cubic SrCl2(111)/rhombohedral TlBiS2(0001) by r2SCAN+rVV10 => work of separation 0.156 J/m², shortest distance across 3.49 Å, interface dipole 0.204 eV
trigonal MgCl2(0001)/rhombohedral Al4C3(0001) by r2SCAN+rVV10 => work of separation 0.231 J/m², shortest distance across 3.34 Å, interface dipole -0.210 eV
Pm-3m HoRh(100) on Fm-3m CaO(100) by r2SCAN+rVV10 (remark: this method failed a lab check: work of separation) => work of separation 2.28 J/m²
tetragonal WO3(001)/orthorhombic Ta3N5(110) by r2SCAN+rVV10 => work of separation 0.670 J/m², shortest distance across 2.15 Å, interface dipole 0.431 eV